Computed values

Tl2SbBi in #123 / PBE+D3(BJ) (remark: doubtful) / avg. Fermi velocity vF 6.299 10⁵ m/s